1. Hf(MeCp)2(NH2) adsorbed on Hf/N-terminated HfN(100): RPBE//rev-vdW-DF2 (remark: the same calculation in rev-vdW-DF2 missed its lab check) energy of formation from Hf(s), CH4(g), NH3(g) and H2(g) 12.65 eV
2. HCO on the methylcyclopentadienyl-modified Ru(0001) slab (initial MeCp surface density 1.9 per nm²), 1.59 nm² cell: rev-vdW-DF2 (remark: this method missed its lab check on clean surfaces; an adsorbed state may be short-lived) formation energy (gas-phase references: CH4, H2O, H2) 1.05 eV
3. interstitial H near the interface of HfO2 on Ge(001), 0.5 Å into the Ge from interface 2, the lower (001) face of Ge against HfO2, bonded to 1 O at charge +1, bonded to 1 O at charge -1, Fermi level at the VBM of Ge, against H2 molecules: HISS (remark: one site in one model; its depth differs with its charge; not checked against measurements) defect formation energy in charge state +1 -1.70 eV
4. C vacancy near the SiO2/4H-SiC(1-100) interface, 1.2 Å into the 4H-SiC from interface 2, at a site bonded to 4 Si, Fermi level at the VBM of 4H-SiC, against graphite: hybrid DFT (HSE06) (remark: one site in one model; not converged with the cell's size; not checked against measurements) defect formation energy in charge state +2 1.74 eV
5. SiHI2 adsorbed on Si-terminated tetragonal MoSi2(112) precovered with 3.6 (Cp) per nm², 1.65 nm² cell: rev-vdW-DF2 (remark: this method missed its lab check on clean surfaces; the layer rearranges into a higher form than its reference, and a lower one may exist; the search may have missed a lower arrangement of the layer) formation energy (gas-phase references: HI, SiH4, H2) -1.37 eV
6. O vacancy near an interface of the ZrO2/SiO2/Si(001) stack, 0.4 Å into the amorphous SiO2 from interface 3, the second interface of SiO2 with ZrO2, at a site bonded to 1 Si + 2 Zr, Fermi level at the VBM of Si, against O2 molecules: HISS (remark: one site in one model; not converged with the cell's size; not checked against measurements) defect formation energy in charge state +1 6.72 eV
7. SiHCl2 adsorbed on Si-terminated IrSi(011) (b < a < c) precovered with 7.6 Si nm⁻², 1.57 nm² cell: RPBE//rev-vdW-DF2 (remark: the same calculation in rev-vdW-DF2 missed its lab check on clean surfaces; a pose with a barely broken bond is lower; an adsorbed state may be short-lived) formation energy (gas-phase references: HCl, SiH4, H2) -1.65 eV, E_ads − E_ads(clean surface), positive if weaker 0.65 eV
8. O vacancy near the interface of amorphous HfO2 on one-layer MoS2, 3.0 Å into the amorphous HfO2 from interface 2, at a site bonded to 4 Hf, Fermi level at the VBM of monolayer MoS2, against O2 molecules: HISS (remark: one site in one model; not checked against measurements) defect formation energy in charge state +1 3.70 eV, defect formation energy in charge state 0 6.71 eV
9. atomic Si adsorbed on Ru/Si-terminated CsCl-type RuSi(110) precovered with 6.2 C per nm², 0.97 nm² cell: r²SCAN+rVV10//rev-vdW-DF2 (remark: the same calculation in rev-vdW-DF2 missed its lab check on clean surfaces; the surface itself rearranges; may include a further rebuilding of the surface) formation energy referenced to gas-phase SiH4 and H2 0.42 eV, E_ads − E_ads(clean surface), positive if weaker 0.34 eV
10. single hydrogen atom at an oxygen vacancy site in amorphous In-Si-Zn oxide, cation ratio In:Si:Zn = 3:1:2, mean over sites, Fermi level at the conduction band minimum, against ½O2 and ½H2: DD-PBE0 (remark: a learned potential made the glass; not checked against measurements; some of its traps are shallow in r2SCAN, and may ionise in a larger cell; at some sites another trap is over 1 eV lower) formation energy in charge state -1 3.82 eV
11. CH3C(C)(O)O on Ir(100): rev-vdW-DF2 (remark: this method missed its lab check) formation energy (gas-phase references: CH4, H2O, H2) 3.55 eV
12. Co(CH2CHCH)(CO)3 on Co/Si-terminated CoSi2(110): optB88-vdW//rev-vdW-DF2 (remark: the same calculation in rev-vdW-DF2 missed its lab check) energy of formation from Co(s), CH4(g), H2O(g) and H2(g) 7.04 eV
13. Ni(EtCp) adsorbed on Ni/Si-terminated NiSi(111) precovered with 1.3 (EtCp) per nm², 1.54 nm² cell: optB88-vdW//rev-vdW-DF2 (remark: the same calculation in rev-vdW-DF2 missed its lab check on clean surfaces) formation energy E_f with respect to solid nickel and gaseous CH4 and H2 5.21 eV
14. Rh(cyclo[CCHCHCHCH])(C2H4)2 on Rh(100): RPBE//rev-vdW-DF2 (remark: the same calculation in rev-vdW-DF2 missed its lab check; an adsorbate's ring lies on the surface, and has nearly left its metal) formation energy E_f with respect to solid rhodium and gaseous CH4 and H2 10.34 eV
15. AlH(CH3) adsorbed on Al-terminated RuAl(100) precovered with 1.9 tmm per nm², 1.07 nm² cell, tmm: trimethylenemethane: optB88-vdW//rev-vdW-DF2 (remark: the same calculation in rev-vdW-DF2 missed its lab check on clean surfaces) E_form (ref. Al(s), CH4(g)) 0.03 eV, E_ads − E_ads(clean surface), positive if weaker -0.02 eV
16. single H₂O (molecular or dissociated into 2 OH) in a-GaZnO (Ga:Zn = 1:2), at a site beside a void where it rests at charge 0 as two hydroxyls, with O bonded to Ga at 1.98 Å, Zn at 2.06 Å, Zn at 2.11 Å, and O bonded to Zn at 2.03 Å, Zn at 2.08 Å, Zn at 2.09 Å, Fermi level at the conduction band minimum, against water vapour: hybrid DFT (HSE06) (remark: a learned potential made the glass; not checked against measurements, and a related check on crystals missed; without dispersion; one site in one model) formation energy in charge state 0 -1.23 eV
17. adsorbed AlClI3 on the Al-terminated ZrAl3(110) slab in the D0₂₃ structure: rev-vdW-DF2 (remark: this method missed its lab check; some starts fell apart, so it may be short-lived) energy of formation from Al(s), HCl(g), HI(g) and H2(g) -5.99 eV
18. interstitial H atom near the interface of an Al2O3 layer on Ge(001), 0.5 Å into the amorphous Al2O3 from interface 2, the lower (001) face of Ge against Al2O3, bonded to 1 O at charge +1, bonded to 1 O at charge -1, Fermi level at the VBM of Ge, against H2 molecules: HISS (remark: one site in one model; not checked against measurements) defect formation energy in charge state +1 -0.99 eV, defect formation energy in charge state 0 1.06 eV
19. single Cl-for-O substitution in a low-density model of amorphous InGaZnO4 at 4.75 g/cm³, at an O site originally bonded to Zn at 1.95 Å, Zn at 2.00 Å, Zn at 2.05 Å, In at 2.06 Å, Fermi level at the conduction band minimum, against ½Cl2 and ½O2: HSE06 (relaxed in HSE06) (remark: a learned potential made the glass; not checked against measurements; one site in one model; includes a lasting rearrangement of the glass) formation energy in charge state +1 1.25 eV
20. SiCl3 adsorbed on Si-terminated Mo3Si(110) precovered with 8.9 C per nm², 1.35 nm² cell: rev-vdW-DF2 (remark: this method missed its lab check on clean surfaces; the surface itself rearranges; an adsorbed state may be short-lived; may include a further rebuilding of the surface) formation energy (gas-phase references: HCl, SiH4, H2) -3.40 eV, E_ads − E_ads(clean surface), positive if weaker 0.33 eV
21. Cu(CH3N(CH3)CH2C(CH3)O) adsorbed on Al/Cu-terminated θ-CuAl2(101): optB88-vdW//rev-vdW-DF2 (remark: the same calculation in rev-vdW-DF2 missed its lab check) formation energy relative to Cu(s), CH4(g), H2O(g), NH3(g) and H2(g) 3.41 eV
22. SiH2I adsorbed on the mixed cobalt/silicon-terminated (100) face of CoSi already covered with 5.1 iodine atoms per square nanometer, 1.17 nm² cell: RPBE//rev-vdW-DF2 (remark: the same calculation in rev-vdW-DF2 missed its lab check on clean surfaces; the search may have missed a lower arrangement of the layer) formation energy (gas-phase references: SiH4, HI, H2) 0.71 eV, E_ads − E_ads(clean surface), positive if weaker 2.49 eV
23. CHOH(ads) on CH2CHCHCH2-precovered Mo(110) with a CH2CHCHCH2 areal density of 1.8 × 10^14 cm⁻², 1.12 nm² cell: r²SCAN+rVV10//rev-vdW-DF2 (remark: the same calculation in rev-vdW-DF2 missed its lab check on clean surfaces; the layer has a lower arrangement that the search missed) formation energy (gas-phase references: CH4, H2O, H2) 1.10 eV
24. interstitial O near the interface of Al2O3 on cation-terminated In0.5Ga0.5As(001), 0.7 Å into the In0.5Ga0.5As from interface 2, the lower cation-terminated (001) face of In0.5Ga0.5As against Al2O3, bonded to 1 As + 1 In at charge +2, bonded to 1 Al + 1 Ga + 1 In at charge -2, Fermi level at the VBM of In0.5Ga0.5As, against O2 molecules: HISS (remark: one site in one model; includes a wider rearrangement of the stack; the defect moves or rebonds away from this site; a charge may be bound only by the small cell; its depth differs with its charge; not checked against measurements) defect formation energy in charge state -2 0.03 eV
25. H_i near the amorphous-SiO2/β-Ga2O3(-201) heterointerface, 1.5 Å into the amorphous SiO2 from interface 2, bonded to 1 O at charge +1, bonded to 1 Ga at charge -1, Fermi level at the VBM of β-Ga2O3, against H2 molecules: HISS (remark: one site in one model; not checked against measurements) defect formation energy in charge state +1 -4.18 eV, defect formation energy in charge state -1 4.70 eV
26. interstitial O near the interface of Hf0.5Zr0.5O2/SiO2 on Si(001), 6.5 Å into the Si from interface 1, the upper (001) face of Si against SiO2, bonded to 2 Si at charge 0, Fermi level at the VBM of Si, against O2 molecules: DFT (r2SCAN) (remark: one site in one model; not converged with the cell's size; not checked against measurements) defect formation energy in charge state 0 -2.93 eV
27. interstitial O near the interface of Al2O3 on Al0.25Ga0.75N(0001), 0.5 Å into the Al0.25Ga0.75N from interface 1, the Ga face, (0001), of Al0.25Ga0.75N against Al2O3, bonded to 1 Al + 3 Ga at charge +2, bonded to 1 Al + 2 Ga at charge -2, Fermi level at the VBM of Al0.25Ga0.75N, against O2 molecules: DFT (r2SCAN) (remark: one site in one model; includes a wider rearrangement of the stack; its depth differs with its charge; not checked against measurements) defect formation energy in charge state -1 3.01 eV
28. Cl on O's site in amorphous Ga-Zn oxide (Ga:Zn = 1:1), at an O site originally bonded to Ga at 1.86 Å, Ga at 1.87 Å, Zn at 1.93 Å, Fermi level at the conduction band minimum, against ½Cl2 and ½O2: HISS (remark: a learned potential made the glass; not checked against measurements; one site in one model; the ion has left its site, so it's more like an interstitial near a neutral vacancy) formation energy in charge state -1 2.37 eV
29. Cl at an interstitial site in amorphous Ga-Zn oxide (Ga:Zn = 5:1 at. ratio), mean over sites, Fermi level at the conduction band minimum, against ½Cl2: DD-PBE0 (remark: a learned potential made the glass; not checked against measurements) formation energy in charge state -1 -1.76 eV
30. SiH3SiHSiH3 on N(CH3)2-covered, Si-terminated NbSi2(10-12) (N(CH3)2 coverage 3.9 nm⁻²), 1.53 nm² cell: RPBE//rev-vdW-DF2 (remark: the same calculation in rev-vdW-DF2 missed its lab check on clean surfaces; the surface itself rearranges; the layer rearranges into a higher form than its reference, and a lower one may exist; an adsorbed state may be short-lived) formation energy referenced to gas-phase SiH4 and H2 0.80 eV, E_ads − E_ads(clean surface), positive if weaker 1.35 eV
31. O-vacancy defect near the HfO2(100) (orthorhombic)/Al2O3 (amorphous) interface, 1.9 Å into the amorphous Al2O3 from interface 2, at a site bonded to 3 Al, Fermi level at the VBM of orthorhombic HfO2, against O2 molecules: HISS (remark: one site in one model; not converged with the cell's size; not checked against measurements) defect formation energy in charge state +1 3.13 eV, defect formation energy in charge state 0 6.86 eV
32. molecular N2 interstitial defect in amorphous GaZnO (Ga/Zn = 2/1), mean over sites beside voids, Fermi level at the conduction band minimum, against N2 gas: HISS (remark: a learned potential made the glass; not checked against measurements; without dispersion) formation energy in charge state 0 0.79 eV